PdSeI2 (P-1, No. 2), (100) surface plane, slab thickness = 12.3 Å
functional: HSE06 hybrid DFT
ionization energy: 5.8 eV

Sr5N2S2 (C2/m, No. 12), (110) surface plane, slab thickness = 13.4 Å
functional: HISS
ionization energy: 3.8 eV

Y2ScN3 (Immm, No. 71), (010) surface plane, slab thickness = 4.8 Å
functional: r²SCAN+SOC
ionization energy: 3.1 eV

InGa3Se4 (Cm), sheet, 1 layer
functional: HSE06+D3
remark: doubtful
ionization energy: 6.4 eV

Sr2HgAsSb (Cmc21, No. 36), (100) surface plane, slab thickness = 9.2 Å
functional: DFT (PBEsol)
ionization energy: 3.9 eV

In2AlP3 (Cmc21, No. 36), (110) surface plane, slab thickness = 11.9 Å
functional: mBEEF
ionization energy: 5.9 eV

WMo2S6, ultrathin sheet
functional: DFT (PBEsol)
ionization energy: 5.9 eV

Ag2SiSe3 (Cmc21, No. 36), (100) surface plane, slab thickness = 6.0 Å
functional: DFT-LDA
ionization energy: 5.6 eV

MgZn2N2 (P-3m1), (10-11) surface, 7.7 Å film
functional: r2SCAN meta-GGA
ionization energy: 4.1 eV

ordered Cd0.6Hg0.4Se (R3m, No. 160), (11-20) surface plane, slab thickness = 6.5 Å
functional: AM05
ionization energy: 5.3 eV

ordered Cd0.6Hg0.4Te (Imm2, No. 44), (100) surface plane, slab thickness = 9.2 Å
functional: PBEsol+D3
ionization energy: 5.2 eV

In5N2As2Sb (Cm), (010) surface, 4.0 Å film
functional: HSE06 hybrid DFT
ionization energy: 5.6 eV

scandium vanadate (P2/c, No. 13), (010) surface plane, slab thickness = 5.2 Å
functional: MS1
ionization energy: 7.9 eV

MgSnO2 (Ama2, No. 40), (100) surface plane, slab thickness = 14.5 Å
functional: HSE06 hybrid DFT
ionization energy: 4.9 eV

Ga2SeS (P-3m1), sheet, 2 layers
functional: PBEsol+D3(BJ)
ionization energy: 5.7 eV

AsP5, V_P^{0} (site 4 of 5) in a sheet, calculated in a cell of 30 atoms
functional: sX-LDA
remark: doubtful
ionization energy: 5.6 eV